Computed values

SevenNet-l3i5 (machine-learned potential) run on LaGa2Sb (space group P4/mmm) finished: atomic volume = 24.7 Å^3/atom
PBEsol run on Ca2GaSe4 (space group P21/c) (remark: without LO-TO splitting) finished: highest Γ-point phonon frequency = 279 cm-1
PBEsol run on KZnCoH6 (space group P312) finished: D_calc = 2.987 g/cc, average nearest-neighbour interatomic distance = 1.671 angstrom, lattice constant a = 4.404 angstrom, lattice constant c = 5.608 angstrom, K-site bond length averaged over the 6 nearest neighbours = 2.484 angstrom
HSE06 run on ZrTi5AlAs2 (space group Amm2) finished: atomic volume = 17.0 Å^3/atom
r²SCAN run on VPd2Au (space group Cmcm) (remark: not the ground state) finished: D(E) averaged from about 0.2 eV below to about 0.2 eV above EF = 0.869 states/eV per atom, DOS spin polarization near EF = 64.25 %, largest local magnetic moment (spin contribution) = 1.886 μB, total energy with respect to the P4/mmm structure = -7.75 meV/atom
vdW-DF-C09 run on Cu2CdSnSe4 (copper cadmium tin selenide) (space group Amm2) (remark: doubtful: it includes the strain energy of another functional's geometry) finished: energy relative to the ordered I-42m structure = 40.32 meV/atom
PBEsol run on Pb4S3Te (space group C2/m), +0.75% uniaxial strain along [100] finished: me* = 0.12 m_0
HSE06 run on Cs4Rb4ZnHgBi4 (space group C2/m), at a pressure of 1.5 GPa finished: lattice constant a = 20.97 angstrom, cell parameter along the b axis = 6.182 angstrom, lattice constant c = 10.72 angstrom, D_calc = 4.790 g/cc, average nearest-neighbour interatomic distance = 3.275 angstrom, shortest Cs–neighbor distance in the first coordination shell = 3.698 angstrom